First-principles data

crystal & space group & theory & largest atomic spin magnetic moment [Bohr magnetons] \\
\hline
EuAg$_{3}$Hg$_{2}$ & Cmmm, no. 65 & LDA (VWN) & 6.780 \\